We ran MGGAC on MgLaRu (10-10) (P-62m) (t_film = 12.5 Å) and found that its vacuum work function is 2.7 eV.
We ran optB88-vdW on Sb substituting for Sn in Pd5SnP (P4/mmm) (1 in 4) and found that its average DOS within approximately ±0.4 eV of the Fermi level is 0.435 states/eV per atom.
When La3NiSi3 (010) (Imm2) (t_film = 4.3 Å) is calculated with DFT-HSE06 (remark: doubtful: it includes the strain energy of another functional's geometry), the surface energy γ is 1.2 J m⁻².
We ran r2SCAN+SOC on Al substituting for B in W2B (I4/mcm) (on 1 of 8 sublattice sites) and found that its substitution energy is 2.1 eV.
When Ag2AuGaF6 (C2/m) is calculated with DFT-PBEsol, the arithmetic mean of the Voigt and Reuss shear moduli is 18.65 GPa, the polycrystalline Young's modulus (Hill) is 50.35 GPa, the VRH Poisson's ratio is 0.350, the speed of sound (longitudinal, polycrystalline) is 3.370 km s⁻¹ and the transverse elastic wave velocity in the polycrystal is 1.620 km s⁻¹.
When BaCuAs (001) (P2_13) (t_film = 9.9 Å) is calculated with AM05 (remark: doubtful: it includes the strain energy of another functional's geometry), the surface energy γ is 0.7 J m⁻².
We ran DFT-HSE06 on Ni substituting for Hf in AlB2-type HfB2 (P6/mmm) (on 1 of 8 sublattice sites) and found that its average DOS within approximately ±0.4 eV of the Fermi level is 0.143 states/eV per atom.
When the (10-11) surface of CsNa2Bi (P-3m1) (8.9 Å film) is calculated with DFT-PBEsol, the E_vac − E_VBM is 2.7 eV.
We ran vdW-DF-cx on Sn substituting for Al in Nb2WAlC2 (P6_3mc) (on 1 of 8 sublattice sites) (remark: doubtful: it includes the strain energy of another functional's geometry) and found that its substitution energy is 0.8 eV.
We ran DFT-PBEsol on PtAl4Ga (P4/mmm) and found that its mean atomic volume is 18 Å3/atom.
We ran DFT-HSE06 on VNi3 (Pmmn) (remark: doubtful: it includes the strain energy of another functional's geometry) and found that its formation energy is -0.1 eV/atom.
We ran DFT-PBEsol on a neutral Cd vacancy defect in CdZn3S2Se2 (R3m) (32-atom supercell, elemental reference states) (remark: doubtful) and found that its formation enthalpy is 3.4 eV.
We ran DFT (LDA) on Cu3Sn (P6_3/mmc) and found that its average DOS within approximately ±0.2 eV of the Fermi level is 0.258 states/eV per atom.
When HfZrIr2Sb2 (P-42m) is calculated with LAK (remark: doubtful: it includes the strain energy of another functional's geometry), the HfIrSb–ZrIrSb mixing energy (P-42m endmembers as reference) is -7.405 meV/atom.
We ran DFT-PBEsol on Ag substituting for Fe in double perovskite Ba2FeWO6 (Fm-3m) (on 1 of 4 sublattice sites) and found that its average DOS within approximately ±0.4 eV of the Fermi level is 0.262 states/eV per atom, its spin polarization P close to the Fermi level is -83.62 %, its total magnetization of the cell is 12.84 μB and its maximum site-projected spin moment is 3.671 μB.
When F substituting for N (next to 3 Hf and 3 Zr) in Hf3Zr5N8 (R-3m) (on 1 of 16 sublattice sites) is calculated with PET-MAD-S 1.6 (machine-learned potential), the substitution energy is 0.6 eV.
We ran HSE06+D3 on a two-dimensional crystal of LiO2Cl (P4_2/ncm) (N = 2 layers) and found that its E_vac − E_VBM is 5.8 eV.
We ran DFT-r2SCAN on LiBaGaP2 (110) (C2/m) (t_film = 7.6 Å) and found that its surface energy γ is 0.9 J m⁻².
We ran DFT-PBEsol on a neutral Te vacancy defect (3-fold site) in a sheet of Sb2Te5 (35-site supercell) and found that its theoretical largest gap near EF is 0.424 eV and its theoretical HOMO-LUMO energy gap ΔEHL is 0.424 eV.
We ran DFT-r2SCAN on C substituting for S (site 2 of 2) in Y6SbP2S3 (P-1) (1 in 9) and found that its substitution energy is 3.7 eV.
We ran DFT-r2SCAN on P substituting for O (site 1 of 3) in BiBO3 (P2_1/c) (on 1 of 24 sublattice sites) and found that its substitution energy is 6.0 eV.
We ran mBEEF on La3RhPt2In3 (P31m) and found that its average DOS within approximately ±0.4 eV of the Fermi level is 0.689 states/eV per atom.
When In4AlAs2Sb3 (Imm2) is calculated with DFT-r2SCAN, the unit cell dimension a is 4.447 angstrom, the lattice parameter b is 4.466 angstrom, the cell length c is 31.40 angstrom, the crystal density is 5.334 g/cm3, the ⟨dNN⟩ is 2.702 angstrom and the shortest interatomic distance is 2.554 angstrom.
When Ti3Ru4Zn (11-20) (R-3m) (t_film = 10.7 Å) is calculated with DFT-PBEsol, the vacuum work function is 4.6 eV.